We ran DFT-LDA on orthorhombic Cd5Ir2Ba [Immm] and found that its density of states within about 0.2 eV of the Fermi energy is 0.454 states/eV per atom.